DFT results

Within r2SCAN, a (100)-oriented surface of BaMgAg (space group I4/mmm, #139) (d_slab = 9.4 Å) (remark: doubtful) is found to have an electronic DOS in a window of about ±0.2 eV centered on the Fermi energy of 0.625 states/eV per atom.